Computed values

| Formula | Space group | System | Functional | Remark | ²⁹Si isotropic hyperfine coupling constant [MHz] | Anisotropic HF interaction constant b for ²⁹Si (defined by A∥ = a + 2b) [MHz] |
|---|---|---|---|---|---|---|
| diamond cubic Si | - | complex formed by a zinc substitutional and an aluminum substitutional, charge 0, spin 1/2, about Cs symmetry, nucleus: Si with 4 Si at 2.36 to 2.37 Å, 3.82 Å from the atom with the most spin, mean of 2 alike | PBEsol on HSE06 geometries | the cell is far too small for this state; the isotropic part lacks core polarization | -3.86 | -2.14 |
| α-quartz SiO2 | - | carbon at the silicon position, charge +1, spin 1/2, about C1 symmetry, nucleus: Si with 4 O at 1.60 to 1.66 Å, 1.66 Å from the atom with the most spin | hybrid DFT (HSE06) | the isotropic part lacks core polarization | 38.9 | -0.93 |
| 4H-SiC | P63mc | N on C's site next to P on C's site, 4H polytype, charge +1, spin 1/2, on the hexagonal site of C and the hexagonal site of C, about C1 symmetry, nucleus: Si with 3 C at 1.86 to 1.87 Å and 1 N at 1.88 Å, 3.14 Å from the atom with the most spin | PBEsol on HSE06 geometries | sensitive to the k-mesh; rough, as it's sensitive to the k-mesh; the isotropic part lacks core polarization | -25.7 | -2.61 |
| β-Si3N4 | - | complex formed by a nitrogen vacancy and carbon at the nitrogen position, charge +1, spin 1/2, on the N site with 3 Si at a mean 1.74 Å and the N site with 3 Si at a mean 1.74 Å, about C1 symmetry, nucleus: Si with 3 N at 1.73 to 1.75 Å and 1 C at 1.85 Å, 1.85 Å from the atom with the most spin | PBEsol on HSE06 geometries | this charge is never the stable one; the isotropic part lacks core polarization | 28.4 | -0.89 |